formula  theory  interfacial energy [J m⁻²]
Ta3Au on GaAs(110)  r²SCAN  0.98
VNi3 on ZnO(10-10)  r²SCAN  1.56